surface reaction SiHCl_ads → SiH_ads + Cl_ads on single-crystal Mo(321)
functional: rev-vdW-DF2
remark: this method missed its lab check
activation barrier from the adsorbed reactant: 0.07 eV

the reaction HCO* → CO* + H* on Si-terminated IrSi(011) (axes b < a < c)
functional: optB88-vdW//rev-vdW-DF2
remark: the same calculation in rev-vdW-DF2 missed its lab check
activation barrier from the adsorbed reactant: 0.97 eV

surface reaction CCHCO_ads → CCHC_ads + O_ads on single-crystal Ir(211)
functional: RPBE//rev-vdW-DF2
activation barrier from the adsorbed reactant: 1.94 eV

Ta(NH)Cl5(ads) → Ta(NH)Cl4(ads) + Cl(ads) on ε-TaN(10-11) (N termination)
functional: r2SCAN+rVV10//rev-vdW-DF2
remark: the same calculation in rev-vdW-DF2 missed its lab check
activation barrier from the adsorbed reactant: 0.04 eV

surface reaction HBr(ads) → Br(ads) + H(ads) on Si-terminated t-WSi2(112), t = tetragonal
functional: RPBE//rev-vdW-DF2
activation barrier from the adsorbed reactant: 0.04 eV
energy of the transition state relative to the gas-phase reactant: 0.06 eV

the reaction Rh(CH3C(O)CHC(CH2)O)* → Rh* + CH3C(O)CHC(CH2)O* on Rh(111)
functional: rev-vdW-DF2
remark: this method missed its lab check
activation barrier from the adsorbed reactant: 0.71 eV

the reaction SiIN(C(CH3)(NCH3))(CH3)* → Me-amd* + SiI* on Co/Si-terminated CoSi(100), Me-amd: N,N'-dimethylacetamidinate
functional: rev-vdW-DF2
remark: this method missed its lab check; an adsorbate has partly split; close to its periodic image, so may depend on the cell's size
activation barrier from the adsorbed reactant: 0.06 eV

the reaction CH3F* → CH3* + F* on Si-terminated MnP-type RhSi(011) (axes b < a < c)
functional: r2SCAN+rVV10//rev-vdW-DF2
remark: the same calculation in rev-vdW-DF2 missed its lab check; a structure isn't fully relaxed
activation barrier from the adsorbed reactant: 0.45 eV
energy of the transition state relative to the gas-phase reactant: 0.09 eV

reaction Co(Cp)* → Co* + (Cp)* on Si-terminated CoSi2(111) precovered with 16.1 Si per nm², in-plane cell area 1.12 nm²
functional: optB88-vdW//rev-vdW-DF2
remark: the same calculation in rev-vdW-DF2 missed its lab check on clean surfaces' barriers
activation barrier from the adsorbed reactant: 1.66 eV
reverse activation barrier from the separately adsorbed products: 0.54 eV
energy of the transition state less that on the clean surface, both relative to the gas: 0.69 eV

the reaction SiCl2I2* → SiClI2* + Cl* on Ni/Si-terminated NiSi(111)
functional: r2SCAN+rVV10//rev-vdW-DF2
remark: the same calculation in rev-vdW-DF2 missed its lab check; a lower path, on which other bonds change too, may exist; only an estimate, as no saddle converged
activation barrier from the adsorbed reactant: 0.53 eV
energy of the transition state relative to the gas-phase reactant: -0.20 eV

the reaction Al(iPr-amd)(CH3)* → Al(CH3)* + iPr-amd* on Al/Co-terminated CoAl(110), iPr-amd: N,N'-diisopropylacetamidinate
functional: r2SCAN+rVV10//rev-vdW-DF2
remark: the same calculation in rev-vdW-DF2 missed its lab check; the slab's lower magnetic state isn't used
activation barrier from the adsorbed reactant: 0.31 eV

reaction Pt(CH3)3(Cp)* → Pt(CH2)(CH3)2(Cp)* + H* on Si-terminated PtSi(011) (axes b < a < c)
functional: r2SCAN+rVV10//rev-vdW-DF2
remark: the same calculation in rev-vdW-DF2 missed its lab check
activation barrier from the adsorbed reactant: 1.15 eV
energy of the transition state relative to the gas-phase reactant: 0.09 eV

SiHN(C(CH3)(NCH3))(CH3)* → Me-amd* + SiH* on the Ru(10-11) surface, Me-amd: N,N'-dimethylacetamidinate
functional: rev-vdW-DF2
remark: this method missed its lab check
activation barrier from the adsorbed reactant: 0.37 eV

AlH2I* → AlH2* + I* on Al/Rh-terminated RhAl(110)
functional: RPBE//rev-vdW-DF2
remark: a bond is so stretched that an adsorbate may be little more than its pieces; the barrier may be far too high, as the path may not begin at the reactant's lowest pose; the saddle is mainly another motion than the bond's breaking
activation barrier from the adsorbed reactant: 0.68 eV

reaction Al(CH3)2(Cp)* → Al(CH3)(Cp)* + CH3* on Al/Ir-terminated IrAl(110)
functional: r2SCAN+rVV10//rev-vdW-DF2
remark: the same calculation in rev-vdW-DF2 missed its lab check; close to its periodic image, so may depend on the cell's size
activation barrier from the adsorbed reactant: 0.25 eV
energy of the transition state relative to the gas-phase reactant: -3.37 eV

the reaction CH2* → CH* + H* on Hf/N-terminated HfN(100)
functional: rev-vdW-DF2
remark: this method missed its lab check; the program warned about an electronic state
activation barrier from the adsorbed reactant: 1.59 eV

the reaction HMe-amd* → Me-amd* + H* on Cu(111), HMe-amd: N,N'-dimethylacetamidine, Me-amd: N,N'-dimethylacetamidinate
functional: optB88-vdW//rev-vdW-DF2
remark: the same calculation in rev-vdW-DF2 missed its lab check
activation barrier from the adsorbed reactant: 0.88 eV
energy of the transition state relative to the gas-phase reactant: -0.21 eV

the reaction CH3C(C)CH2* → CH3C(C)CH* + H* on Al-terminated RuAl(100)
functional: rev-vdW-DF2
remark: this method missed its lab check
activation barrier from the adsorbed reactant: 1.28 eV

reaction Mo((CH3)3CN)2(N(CH3)2)* → Mo((CH3)3CN)(N(CH3)2)* + (CH3)3CN* on Mo/N-terminated β-Mo2N(001)
functional: r2SCAN+rVV10//rev-vdW-DF2
remark: the same calculation in rev-vdW-DF2 missed its lab check; the program warned about an electronic state; the barrier may be too low, as DFT didn't follow the whole path
activation barrier from the adsorbed reactant: 1.07 eV

fragmentation of adsorbed CH3NCH into CH3N and CH adspecies on Al-terminated Al3Ti(110)
functional: RPBE//rev-vdW-DF2
activation barrier from the adsorbed reactant: 0.65 eV

elementary step cyclo[CH2CH2CH2CH2CH2]* → cyclo[CH2CH2CH2CH2CH]* + H* over Si-terminated MoSi2(112) (tetragonal phase)
functional: RPBE//rev-vdW-DF2
remark: the reactant is unbound in this method, so this means little
activation barrier from the adsorbed reactant: 1.45 eV

the reaction (Cp)* → CHCHCHCHCH* on Si-terminated C49-TiSi2(021) (axes a < c < b)
functional: rev-vdW-DF2
remark: this method missed its lab check
activation barrier from the adsorbed reactant: 0.87 eV

reaction Co(EtCp)* → Co* + (EtCp)* on Co(0001)
functional: optB88-vdW//rev-vdW-DF2
remark: the same calculation in rev-vdW-DF2 missed its lab check; the saddle has no imaginary mode on a rigid slab
activation barrier from the adsorbed reactant: 0.76 eV

reaction TiCl* → Ti* + Cl* on Si-terminated TiSi(210) (axes b < c < a)
functional: rev-vdW-DF2
remark: this method missed its lab check; the saddle has no imaginary mode on a rigid slab; the top lies below the separated reactants or products
activation barrier from the adsorbed reactant: 0.94 eV